First-principles data

We ran r2SCAN+rVV10 on the reaction [C5H9O2]* + Ru(tmm)(CO)3 → [C5H9O2]Ru(tmm)(CO)2* + CO (Ru(tmm)(CO)3 = tricarbonyl(trimethylenemethane)ruthenium) at a full inhibitor layer of pivalic acid (bound by tBuCOOH + OH* → C5H9O2* + H2O; 2.8 per nm²), less one molecule per cell, on amorphous SiO$_2$ surface with an OH density of 4.1 nm⁻² (1.45 nm² cell) (remark: an unconfirmed saddle; one patch of a glass that a learned potential made; the slab has a lower form) and found that its r‡(Ru–O) for the reacting atoms is 2.80 Å and its r‡(Ru–C) for the reacting atoms is 2.92 Å.